r²SCAN+rVV10 predicts that tetragonal (P42/nmc) ZrO2 with Gd on 12.5% of the cation sites and Ta on 12.5% of the cation sites (stress-free, one quasi-random Zr24Gd4Ta4O64 cell) has an average effective coordination number of Gd of 7.8, an average bond length of Gd of 2.345 Å, an average effective coordination number of Zr of 6.7, an average bond length of Zr of 2.157 Å, an average effective coordination number of Ta of 4.8 and an average bond length of Ta of 1.946 Å.
r²SCAN+rVV10 predicts that the polar Pca2₁ phase of HfO2 with 12.5 cat.% Gd and compensating vacancies on 3.12% of O sites ((111) film, +2% epitaxial strain, one Hf28Gd4O62 SQS supercell) has an average effective coordination number of Gd of 6.7, an average bond length of Gd of 2.329 Å, an average effective coordination number of Hf of 6.4, an average bond length of Hf of 2.131 Å, an average effective coordination number of O of 3.3 and an average bond length of O of 2.147 Å.
r²SCAN+rVV10 gives gadolinium–gallium co-doped tetragonal ZrO2 (P42/nmc), on 6.25% and 6.25% of cation sites respectively, with 3.12% of O sites vacant as compensation (fully relaxed Zr28Gd2Ga2O62 supercell, one special quasi-random structure) an average effective coordination number of Gd of 7.9, an average bond length of Gd of 2.353 Å, an average effective coordination number of Zr of 6.6, an average bond length of Zr of 2.149 Å, an average effective coordination number of Ga of 4.1 and an average bond length of Ga of 1.893 Å.
r²SCAN+rVV10 gives t-phase HfO2 (space group P42/nmc) with 12.5 cation% Gd and 12.5 cation% Ta (fully relaxed Hf24Gd4Ta4O64 supercell, one special quasi-random structure) (remark: the tetragonal cell is distorted, and is tetragonal only on average) an average effective coordination number of Gd of 7.8, an average bond length of Gd of 2.344 Å, an average effective coordination number of Hf of 6.7, an average bond length of Hf of 2.142 Å, an average effective coordination number of Ta of 5.0 and an average bond length of Ta of 1.957 Å.
r²SCAN+rVV10 gives tetragonal P42/nmc Hf0.5Zr0.5O2 co-doped with Gd on 3.12% of cation sites and F on 1.56% of anion sites (fully relaxed Zr16Hf15GdO63F supercell, one special quasi-random structure) an average effective coordination number of Gd of 7.6, an average bond length of Gd of 2.306 Å, an average effective coordination number of Hf of 6.5, an average bond length of Hf of 2.138 Å, an average effective coordination number of Zr of 6.7 and an average bond length of Zr of 2.154 Å.
r²SCAN+rVV10 gives the polar Pca2₁ phase of Hf0.5Zr0.5O2 with 6.25 cat.% Gd and compensating vacancies on 1.56% of O sites (epitaxially strained to the (111) plane of the polar phase at +3% biaxial strain, in its own lowest-energy orientation, single Hf15Zr15Gd2O63 SQS) an average effective coordination number of Gd of 6.5, an average bond length of Gd of 2.320 Å, an average effective coordination number of Hf of 6.5, an average bond length of Hf of 2.141 Å, an average effective coordination number of Zr of 6.3 and an average bond length of Zr of 2.146 Å.
r²SCAN+rVV10 gives gadolinium-doped tetragonal Hf0.5Zr0.5O2 (space group P42/nmc) with Gd on 12.5% of its cation sites and compensating vacancies on 3.12% of its O sites (epitaxially strained to the (001) plane of the polar phase at -2% biaxial strain, in its own lowest-energy orientation, single Hf14Zr14Gd4O62 SQS) (remark: the tetragonal cell is distorted, and is tetragonal only on average; nearer to cubic than to tetragonal) an average effective coordination number of Gd of 7.4, an average bond length of Gd of 2.335 Å, an average effective coordination number of Hf of 6.6, an average bond length of Hf of 2.122 Å, an average effective coordination number of Zr of 6.9 and an average bond length of Zr of 2.153 Å.